[r2SCAN+rVV10] a free-standing (010) film of 6 cation layers cut from polar orthorhombic (Pca21) ZrO2, polar axis c, 2×1 cell, bare, doped with 1 La for Zr and 1 interstitial H per 54 Å² cell, dopants in the middle layers (remark: not checked against measurements; the doped film is only metastable): dopant solution energy (H2O and hexagonal La2O3 consumed, monoclinic ZrO2 formed) = -0.524 eV per La, absolute difference in vacuum-level step between the doped and undoped films = 0.56 eV
[PBEsol on r2SCAN+rVV10 geometries] free-standing (001) slab of monoclinic (P21/c) Hf0.5Zr0.5O2 with 6 cation layers, Hf–Zr plane-alternated film, 2×1 periodicity, bare, 2 La_Hf and 1 V_O per cell of area 53 Å², dopants in the surface cation layer on the lower-vacuum-level side of the undoped film (remark: not checked against measurements; includes a lasting rearrangement of the host): reaction energy for La doping that consumes hexagonal La2O3 and yields monoclinic HfO2 = -0.822 eV per La, Δ(ΔE_vac) on doping (higher minus lower vacuum-level face of the undoped film) = 1.59 eV